Calculated properties

AuSc5S8 (F-43m)
functional: LDA
orientationally averaged effective hole mass (harmonic average): 0.705 m0

HgAgCsSe2 (I-4m2)
functional: r²SCAN
remark: doubtful
orientationally averaged effective hole mass (harmonic average): 0.478 m0